First-principles data

Task: estimate the ωB97X-D3(BJ) result for gaseous Zr(NEtMe)⁻ (triplet, anion of: (ethylmethylamido)zirconium).
Answer: ZPE 2.957 eV

Task: estimate the r²SCAN+rVV10 result for a surface Ir atom (bonded to H, O and 9 Ir; 1.2 Å below the adsorbate-free surface's top heavy atom; one of 2 alike) beside reacted H2 (split into 2 × H (on Ir)) on Ir(111)-(2×2) with 0.25 ML of O in fcc sites (0.98 nm⁻² coverage) (remark: other products may be lower).
Answer: Ir–H bond length 1.92 Å, Ir–O bond length 2.04 Å, length of the shortest iridium–iridium bond 2.62 Å and Ir-Ir bond length (max) 2.84 Å

Q: What does CCSD(T)//ωB97X-D3(BJ) give for the gas-phase dissociative electron attachment e⁻ + AlH(OiPr) → Al(OiPr) + H⁻ (remark: not checked against measurements)?
A: The thermochemical onset at 0 K is 0.70 eV.

Q: What does r2SCAN meta-GGA give for the H_i-Al_Y associate in cubic yttria (lowest formation energy configuration for each q) (remark: the supercell may bias an open shell's anisotropy; not checked against measurements)?
A: The (dE_f/dε_∥)_min over orientations, (001) biaxial strain, tension positive, q = +2, E_F = E_VBM is 5 meV/%, the biaxial strain coefficient of the defect formation energy ((001) plane, tensile positive), highest value over all orientations, charge state +2, Fermi energy at the valence-band edge is 76 meV/%, the strain derivative of the defect formation energy for uniaxial stress along [110] (tensile strain positive), charge state +2, E_F at the VBM, minimum over defect orientations is -51 meV/% and the maximum strain derivative of the defect formation energy over orientations, uniaxial tension along [110], charge state +2, Fermi level at the VBM is 70 meV/%.